Computed values

monoclinic MgSr$_2$Br$_6$ in C2/m
functional: GLLB-SC
calculated smallest direct gap: 6.340 eV

tetragonal ZrBa$_2$S$_2$Te$_2$ in I4/mmm
functional: mBEEF
calculated smallest direct gap: 0.481 eV

Pb3SnS2Se2 in Pmm2, +0.5% uniaxial strain along [100]
functional: HSEsol
calculated smallest direct gap: 0.298 eV

monoclinic C$_{34}$H$_{16}$ in P2$_1$/c, biaxial ε$_∥$ = -0.75%, (001) plane
functional: r2SCAN+D3(BJ)
calculated smallest direct gap: 1.555 eV

monoclinic ZnCdPb$_2$Se$_4$ in Pm, under 0.5 GPa
functional: DFT (r2SCAN)
calculated smallest direct gap: 2.007 eV

SnPtO4 in P2/m
functional: QSGW
calculated smallest direct gap: 2.350 eV

monoclinic SnGeSSe$_3$ in P2$_1$/m
functional: HSE06+D3
calculated smallest direct gap: 1.066 eV

Hf4ZrTiN4O6 in Cm, at 4 GPa
functional: M06-2X
calculated smallest direct gap: 6.744 eV
median energy of the optical transitions: 12.01 eV